Simulation summary

We ran r²SCAN+rVV10 on ordered CdTe0.5Se0.25S0.25 (I-42m) (at 300 K) and found that its a-axis κph within one 100 nm crystallite is 1.8 W m-1 K-1, its lattice thermal conductivity along the b axis within a single 100 nm grain is 1.8 W m-1 K-1 and its c-axis lattice thermal conductivity of a single 100 nm grain is 1.4 W m-1 K-1.